Calculations on K3Hg2Cl7 in #139 with r2SCAN+rVV10 yield an electrons per atom (filled shells, K 3p) of 6.0, a band centre from the valence band top (filled shells, K 3p) of -12.51 eV, an electrons per atom (filled shells, Hg 5d) of 10, a band centre from the valence band top (filled shells, Hg 5d) of -5.72 eV, an electrons per atom (filled shells, Cl 3p) of 5.7 and a band centre from the valence band top (filled shells, Cl 3p) of -1.91 eV.